Calculations on a freestanding HfO$_{2}$ membrane with (011) faces and 12 cation layers, derived from the polar oIII polymorph (Pca2_1) (c as the polar axis, 1×2 slab, 1 O²⁻ removed from the negative side and placed on the positive side in each 74 Å² cell) with r2SCAN on r2SCAN+rVV10 geometries (remark: not checked against measurements) yield a surface energy (mean of both faces) of 1.74 J/m², an energy relative to the bulk monoclinic (P21/c) phase of 397.5 meV per cation, an energy of the crystal that it was cut from relative to the bulk monoclinic (P21/c) phase of 61.7 meV per cation, an energy change from the bare film (per pair of charges put on the faces, negative if favorable) of -3.597 eV and a vacuum level at the polarization's positive face minus that at its negative face of -0.02 eV.